Calculated properties

Formula; Case; Method; Remark; Difference of the Hf 4f binding energy from that of gaseous HfF4 (the solid's counted from the Fermi level, and the gas's from the vacuum level) [eV]
amorphous HfO2 between W(110) electrodes with 6.2 more O per nm²; "Hf atom (bonded to 6 O at 2.05 to 2.42 Å and 1 N at 2.10 Å; bonded to the added N; 3.0 Å into the amorphous HfO2 from the electrode's outer plane) at N on O's site (1.3 Å outside the electrode's outer plane) in a stack"; r²SCAN ΔSCF; "atoms' shifts narrowly missed their lab check; one small model of the interface; the stack has a lower, rebuilt form; a final state screened by an electron from the metal, up to 1 eV under the poorly screened one; the oxide's binding energies are probably too high"; -9.11